crystal & symmetry & functional & result & experiment \\
\hline
BaIrSiO6 & P312 & r2SCAN & crystallographic density D_x 6.047 g/cm³; average distance from each atom to its closest neighbor 1.906 angstrom; a 4.977 angstrom; unit cell dimension c 5.808 angstrom; average Si-site bond length (6 nearest neighbors) 1.793 angstrom & - \\
KAlH2 & Cmcm & HSE06 & crystallographic density D_x 1.446 g/cm³; average distance from each atom to its closest neighbor 1.944 angstrom; a 5.464 angstrom; unit cell dimension b 12.27 angstrom; unit cell dimension c 4.664 angstrom; average K-site bond length (6 nearest neighbors) 2.776 angstrom & - \\
Lu2In3Ga3N8 & P3m1 & HSE06 & crystallographic density D_x 7.396 g/cm³; average distance from each atom to its closest neighbor 2.049 angstrom; a 3.440 angstrom; unit cell dimension c 22.25 angstrom; average Lu-site bond length (4 nearest neighbors) 2.158 angstrom & - \\
CuAgPb2N2O2 & Pm & r2SCAN & crystallographic density D_x 7.474 g/cm³; average distance from each atom to its closest neighbor 1.985 angstrom; a 5.043 angstrom; unit cell dimension b 3.635 angstrom; unit cell dimension c 7.855 angstrom; conventional unit cell angle β 94.76 degrees & - \\
RbAgMg2Sb2 & P4mm & r2SCAN & crystallographic density D_x 4.257 g/cm³; average distance from each atom to its closest neighbor 3.019 angstrom; mean bond length at the Rb site for 9-fold coordination 3.939 angstrom; mean bond length at the Ag site for 9-fold coordination 3.139 angstrom & - \\
Ag4Hg & Immm & r2SCAN & crystallographic density D_x 11.57 g/cm³; average distance from each atom to its closest neighbor 2.880 angstrom; a 2.926 angstrom; unit cell dimension b 4.167 angstrom; unit cell dimension c 14.88 angstrom; average Hg-site bond length (12 nearest neighbors) 2.980 angstrom & - \\
CO2 (carbon dioxide) & C2221 & PBEsol & crystallographic density D_x 3.096 g/cm³; average distance from each atom to its closest neighbor 1.381 angstrom; a 3.888 angstrom; unit cell dimension b 7.153 angstrom; unit cell dimension c 6.789 angstrom; average C-site bond length (4 nearest neighbors) 1.389 angstrom & CO2 (solid, Pa-3): density = 1.6 g/cm³ \\
BaMg2AgAu & I4mm & r2SCAN & crystallographic density D_x 6.297 g/cm³; average distance from each atom to its closest neighbor 2.943 angstrom; a 4.500 angstrom; unit cell dimension c 12.78 angstrom; average Au-site bond length (5 nearest neighbors) 2.821 angstrom & - \\